At the LDA level, Ag1 Au2 In2 Ni1 (C2) shows a density of states within about 0.2 eV of the Fermi level of 0.437 states/eV per atom.
According to GGA-PBEsol, Sn1 Ti3 (Pm-3m) has a density of states within about 0.2 eV of the Fermi level of 1.456 states/eV per atom.